TiGe2 (Fddd, No. 70), γ-line for a rigid shift of 1/2[01-1] on the (011) plane, 2.18 Å gap between the atomic planes sheared past each other, unit cell with b < a < c
functional: LDA on r²SCAN geometries
remark: not checked against measurements
unstable stacking fault energy (also relaxed sideways): 1401 mJ/m²

4H-SiC (P63mc), Ru on Si's site, 4H polytype, charge +1, spin 1/2, on the hexagonal site of Si, about C1 symmetry, nucleus: Si with 4 C at 1.87 to 1.90 Å, 3.11 Å from the atom with the most spin
functional: r²SCAN on HSE06 geometries
remark: sensitive to the k-mesh
net spin on the atom (in its Voronoi cell): 0.012 electrons

beta-Si3N4 (P63/m), Hf on Si's site next to a vacancy of N, in its lowest form at each charge
functional: r²SCAN
remark: not checked against measurements
lowest principal value of the elastic dipole (positive if it expands the crystal) (charge +1, Fermi level at the valence band top): 2.3 eV
middle principal value of the elastic dipole (positive if it expands the crystal) (charge +1, Fermi level at the valence band top): 9.2 eV
highest principal value of the elastic dipole (positive if it expands the crystal) (charge +1, Fermi level at the valence band top): 13.7 eV

self-standing graphene sheet, one impact of a neutral 50 eV Ar atom, incidence angle 55° from the surface normal, impact parameters 1.92 and 1.27 Å to two top-layer C atoms, slab at 0 K, at peak force on the projectile
functional: RPBE on r²SCAN geometries
remark: not checked against measurements; one trajectory, not a mean
potential energy (relative to the slab at rest and the projectile far away): 11.16 eV